{"formula": "gaseous SiMe2(CF3)", "case": "name: dimethyl(trifluoromethyl)silicon", "xc": "binary-encounter-Bethe (BEB) theory on G0W0 levels//ωB97X-D3(BJ)", "remark": "not checked against measurements", "total electron-impact ionization cross section Q_ion(70 eV) [Å²]": 13.9, "total electron-impact ionization cross section Q_ion(100 eV) [Å²]": 14.0, "total electron-impact ionization cross section Q_ion(200 eV) [Å²]": 11.8, "total electron-impact ionization cross section Q_ion(500 eV) [Å²]": 7.26, "total electron-impact ionization cross section Q_ion(1000 eV) [Å²]": 4.49}